[SevenNet-l3i5 (machine-learned potential)] ordered In0.75Ga0.25Se0.5S0.5 in Pm, substitutional P impurity at the S site (site 1 of 4), 1 in every 8 substituted (remark: doubtful: it includes the strain energy of another functional's geometry): substitution energy = 1.5 eV
[DFT-r2SCAN] MgSr3N in R-3m: density of states within about 0.4 eV of the Fermi level = 0.742 states/eV per atom
[DFT-PBEsol] MoNb2SnS8 in P3m1, neutral S-site vacancy (site 7 of 8), relative to the pure elements, supercell of 36 atoms (remark: doubtful: it includes the strain energy of another functional's geometry): defect formation energy = 3.3 eV
[SevenNet-l3i5 (machine-learned potential)] Ni2Pt5PdCo4 in P1: energy of formation = 0.0 eV per atom
[HISS] Co4Zn in I4/m: net moment = 1.4 μB per atom
[SCAN+rVV10] ordered AlP0.4As0.2Sb0.4 in Cm, neutral P-site vacancy (site 1 of 2), relative to the pure elements, supercell of 30 atoms (remark: doubtful: it includes the strain energy of another functional's geometry): defect formation energy = 4.0 eV
[HISS] SnNb6S8 in P-3: density of states within about 0.4 eV of the Fermi level = 0.166 states/eV per atom
[DFT-HSE06] Ca6O5F in C2/m, (010)-oriented surface, 10.1-Å-thick slab: density of states within about 0.2 eV of the Fermi level = 0.155 states/eV per atom
[DFT-PBEsol] Mg3La3Ir2Au in P31m, neutral Mg-on-Ir antisite, 27-atom cell, from the pure elements: defect formation energy = 1.9 eV
[MS1] Ga2AlLi3O6 in C2/m, neutral Ga-on-Li antisite defect (site 2 of 2), calculated in a cell of 36 atoms (remark: doubtful: the cell isn't fully relaxed): calculated widest gap near the Fermi level = 3.135 eV, calculated gap between filled and empty levels = 1.855 eV
[DFT-r2SCAN] Ir2Sn3 in C2/c, (010) surface, 12.0 Å film: surface energy = 1.1 J/m²
[DFT-PBEsol] Cs2SiH2F4 in C2/m, (010)-oriented surface, 5.9-Å-thick slab: surface energy = 0.3 J/m²
[DFT-r2SCAN] ordered In0.5Ga0.5As0.5Sb0.5 in Cm: shortest distance between two atoms = 2.462 Å
[DFT-HSE06] InHf2 in P2_1/m: calculated band gap = 0.0 eV
[DFT-HSE06] NaPS3 in P2_1/m, substitutional Cl impurity at the S site (site 1 of 5), 1 in every 24 substituted: lattice constant a = 6.929 Å, lattice constant b = 8.031 Å, lattice constant c = 9.123 Å, mean distance from the doped site to its nearest neighbour = 2.672 Å, change in volume per atom = 0.397 %
[DFT-PBEsol] Zn2Au2YMg in P-3m1: energy of formation = -0.6 eV per atom